DFT results

We ran PET-MAD-S 1.6 (machine-learned potential) on the point defect Si$_{\mathrm{Ge}}^{0}$ in tetragonal ordered HfVGe$_{0.5}$Si$_{0.5}$ (P4mm) (24-atom supercell, referenced to the pure elements) and found that its ΔE$_f$ is -0.27 eV.